Formula; Case; Functional; Remark; log10 uptake-rate ratio, Mo(110) over ZrO2, at 400 °C (lower bound); log10 uptake-rate ratio, Mo(110) over ZrO2, at 550 °C (lower bound); Upper limit of the log10 uptake-rate ratio Mo(110)/ZrO2 at 400 °C; Upper limit of the log10 uptake-rate ratio Mo(110)/ZrO2 at 550 °C
bare Mo(110) vs. hydroxylated m-ZrO2(-111), σ(μ-OH) = 4.5 nm⁻²; "initial uptake of MoCl5 after the inhibitor acetylacetone (enol) (100 Pa; a layer with a one-molecule gap in each cell wherever it stays), precursor pressure at the surface 10 Pa"; transition-state theory on r²SCAN+rVV10 (no better than guessing on published processes); "this method missed its lab check on sticking probabilities; first steps on ideal surfaces, not a film's selectivity; the limits are for a further step that takes 1 s or no time; this approach missed its lab check on selectivity; uptake on Mo(110) may be too high; uptake on ZrO2 may be too high"; 0.0; 0.0; 4.0; 4.6